DFT results

1. Sr3SiN3 [R-3]: TASK mean electron mass 1.27 m_e
2. C10H16N2O3Te4 [C2/c]: r2SCAN+D3(BJ) mean electron mass 3.92 m_e
3. Be2C3 [Pnnm]: HSE06 hybrid DFT energy of formation 0.3 eV/atom
4. ScNi2 [Fd-3m], -1% uniaxial strain along [001]: r2SCAN+rVV10 density of states within about 0.2 eV of the Fermi level 0.678 states/eV per atom, energy relative to the unstrained cell 0.589 meV/atom, uniaxial stress, positive in tension -1.389 GPa
5. TaRu2Co [Pmm2]: SevenNet-l3i5 (machine-learned potential) (remark: without LO-TO splitting) top optical phonon 235 cm-1
6. SbNO [I2_12_12_1]: HLE17 hole mass (harmonic mean over directions) 5.000 m_e
7. BaPbO2 [P4/mmm], fixed BaCaO2 cell: HISS elastic constant C33 232.9 GPa, elastic constant C44 35.95 GPa, Poisson's ratio (Hill average) 0.331, longitudinal speed of sound in a polycrystal 4.656 km/s, transverse speed of sound in a polycrystal 2.338 km/s, elastic Debye temperature 298.9 K
8. Na2CdSiSeS3 [P2]: PET-OMat-S (machine-learned potential) energy of formation -0.9 eV/atom
9. Ba6MgPbO2 [Fm-3m], -1% biaxial strain in the (001) plane: PET-MAD-S 1.6 (machine-learned potential) volume 33 Å³/atom
10. La4PdCuZn2 [P-6m2]: HSE03 calculated band gap 0.0 eV
11. Li2CdSiSe4 [I-42m]: TASK hole mass (harmonic mean over directions) 1.480 m_e
12. Al5Ga3Sb4As4 [Cm]: TASK calculated smallest direct gap 0.729 eV
13. RbCdCO3F [P-6m2]: DFT (PBEsol) energy of formation -1.8 eV/atom
14. Ba2WTiO6 [Fm-3m]: r2SCAN+rVV10 density of states within about 0.2 eV of the Fermi level 0.290 states/eV per atom
15. CuCd2GaTe4 [I-42m]: PET-MAD-S 1.6 (machine-learned potential) energy of formation -0.4 eV/atom
16. cubic double perovskite ScPb2TaO6: DD-r2SCANH calculated smallest direct gap 4.309 eV